DFT results

When intermetallic AgCu4NiSn2 in R3m is calculated with r2SCAN, the DOS near EF (about ±0.2 eV) is 0.292 states/eV per atom.
When hafnium titanium vanadium nitride (Hf2TiVN4) in Cmmm (+2% biaxial strain in (001), no Poisson relaxation) is calculated with SCAN (remark: doubtful), the DOS near EF (about ±0.2 eV) is 0.280 states/eV per atom, the spin polarization near EF is -53.12 %, the maximum spin magnetic moment on a single atom is 2.158 μB, the E_strained − E_unstrained is 17.04 meV/atom and the average in-plane stress (σxx + σyy)/2 (tensile > 0) is 12.47 GPa.
We ran PBE on platinum palladium silicide (PtPdSi2) in P21/m (+0.75% [010]/[001] shear strain) and found that its DOS near EF (about ±0.2 eV) is 0.251 states/eV per atom, its E_strained − E_unstrained is 0.218 meV/atom and its shear stress τ is 0.606 GPa.
We ran LDA on niobium carbide (NbC) in Fm-3m (keeping the ZrC lattice) and found that its DOS near EF (about ±0.2 eV) is 0.420 states/eV per atom and its Fermi-surface average of vF is 7.291 10⁵ m/s.
When potassium zirconium molybdenum oxide (K2ZrMoO6) in P4/mmm (at 2 GPa) is calculated with SCAN, the DOS near EF (about ±0.2 eV) is 0.106 states/eV per atom.
We ran PBEsol on B2 ScRu in Pm-3m (biaxially strained by +1% in the (111) plane) and found that its DOS near EF (about ±0.2 eV) is 0.915 states/eV per atom, its Fermi-surface average of vF is 5.210 10⁵ m/s, its E_strained − E_unstrained is 2.015 meV/atom and its average in-plane stress (σxx + σyy)/2 (tensile > 0) is 2.132 GPa.
When YBi in Fm-3m (on the lattice of YSb) is calculated with PBE, the DOS near EF (about ±0.2 eV) is 0.152 states/eV per atom, the Fermi-surface average of vF is 8.090 10⁵ m/s, the polycrystalline shear modulus in the Voigt-Reuss-Hill approximation is 34.98 GPa, the Hill Young's modulus EH is 90.08 GPa, the elastic stiffness coefficient c11 is 173.2 GPa and the elastic stiffness coefficient c12 is 19.45 GPa.
When HfTiSi2 in Pmmm is calculated with PBE, the DOS near EF (about ±0.2 eV) is 0.513 states/eV per atom.